First-principles data

| Formula | Symmetry | Functional | Result |
|---|---|---|---|
| SnCsAsF6 | R3m | G0W0 with spin-orbit coupling | theoretical E_gap 7.36 eV |
| InLiK2P2 | Ibam | r²SCAN+rVV10 | net spin moment 0.00 μ_B/atom |